Formula; System; Method; Remark; Log10 of the uptake rate on TiN(100) over that on SiO2 (250 °C)
bare TiN(100) vs. a-SiO2, σ(OH) = 4.1 nm⁻²; "initial uptake of MoOCl4 after the inhibitor (dimethylamino)trimethylsilane (100 Pa; a full layer wherever it stays), at 10 Pa precursor"; transition-state theory on optB88-vdW//r2SCAN+rVV10 (no better than guessing on published processes); "r2SCAN+rVV10 missed its lab check on sticking probabilities; first steps on ideal surfaces, not a film's selectivity; one patch of a glass that a learned potential made; the slab has a lower form; this approach missed its lab check on selectivity"; 17.4